DFT results

Formula  Symmetry  Functional  Valence-band separation E$_{v1}$ − E$_{v2}$ [eV]
monoclinic FrHo$_{5}$S$_{8}$  C2/m  r²SCAN+rVV10  0.00
triclinic C$_{15}$H$_{20}$O$_{4}$S  P$\bar{1}$  r²SCAN+rVV10  0.24
triclinic C$_{22}$H$_{18}$Cl$_{2}$N$_{2}$Pd  P$\bar{1}$  r²SCAN+rVV10  0.21
tetragonal Ra(OH)Cl·2H$_{2}$O  P4/nmm  r²SCAN+rVV10  0.00
tetragonal CuAl$_{3}$As$_{2}$Se$_{2}$  P$\bar{4}$m2  r2SCAN meta-GGA  0.00
triclinic Na$_{4}$P$_{4}$O$_{12}$·4H$_{2}$O  -  r2SCAN meta-GGA  0.01
rhombohedral Sr$_{2}$AuO$_{2}$F  R$\bar{3}$m  r2SCAN meta-GGA  0.02
Ba2Ti3Se8  C2/m  r²SCAN+rVV10  0.03
monoclinic Cs$_{2}$Rb$_{3}$Cl$_{5}$  C2/m  r²SCAN+rVV10  0.00
cubic Cs$_{2}$AgLuCl$_{6}$  Fm$\bar{3}$m  r²SCAN+rVV10  0.00
apatite-type Sr$_{5}$V$_{3}$O$_{12}$Br  -  r2SCAN meta-GGA  0.00
monoclinic CuInHfSe$_{3}$  P2$_{1}$/m  r2SCAN meta-GGA  0.02